{"formula": "Na2PbNiCl6", "sg": "R3, No. 146", "xc": "r2SCAN+U+rVV10", "VB1–VB2 splitting in the spin channel of the VBM [eV]": 0.12}
{"formula": "La6RhSe5", "sg": "C2/m", "xc": "r2SCAN+rVV10", "minimum La–Rh interatomic distance [Å]": 2.91, "minimum La–Se interatomic distance [Å]": 3.04}
{"formula": "GdV6Sn6", "sg": "P6/mmm, No. 191", "xc": "r2SCAN", "N(E_F) [per eV per atom]": 0.45}
{"formula": "Au4Si", "sg": "C222_1, No. 20", "xc": "r2SCAN", "unscreened free-carrier plasma energy ħω_p [eV]": 2.85, "minimum Drude plasma frequency over polarization directions [eV]": 2.53, "quasi-static Q_LSPR (−ε_1/ε_2) at 633 nm": 0.25, "percentage of solar radiation absorbed by an opaque slab [%]": 38, "visible transmittance T_vis at a film thickness of 10 nm [%]": 18, "width of the hyperbolic frequency range [eV]": 0.00}